Computed values

Q: What does r²SCAN+rVV10 give for the Al(111)/w-AlN(0001)/Al(111) capacitor in short circuit (8 cation planes thick, fcc Al strained to fit the film, abrupt single-domain model, polarized from bottom to top, with one N vacancy in the outermost layer at the bottom interface, one per 58 Å², neutral cell, planes counted from the interface that the polarization points away from) (remark: not checked against measurements; an electrode reconstructed)?
A: The average cation charge from Bader analysis in cation layer 7 is 2.40 e and the average cation charge from Bader analysis in cation layer 8 is 2.12 e.